Computed values

optB88-vdW on rev-vdW-DF2 geometries predicts that an ordered monolayer of the carboxylic acid C5H10O2 (R-COOH → RCOO* + ½ H2, R = butyl) on bare Cu(110) (remark: not checked against measurements; a thicker slab binds a little more weakly; a small difference, which magnifies errors) has a grafting energy per additional molecule between grafting densities of 3.72 and 4.46 nm⁻² (negative = favourable) of -1.9 eV and a grafting energy per additional molecule between grafting densities of 4.46 and 5.58 nm⁻² (negative = favourable) of -1.4 eV.

r²SCAN predicts that an O atom (bonded to 4 In; 3.74 Å from the defect) at interstitial H (charge -1; as a hydroxyl; nearest metals In at 2.5 Å, In at 2.6 Å, In at 2.7 Å, Ga at 2.8 Å and Ga at 3.1 Å) in amorphous oxide of In and Ga in the atomic ratio 2:1 (remark: such values missed their lab check; a learned potential made the glass; metals trap two of the electrons, and in HSE06 such forms are almost never as stable as charge +1; includes a lasting rearrangement of the glass) has a ¹⁷O C_Q of 1.62 MHz and a quadrupolar asymmetry parameter η_Q of 0.26.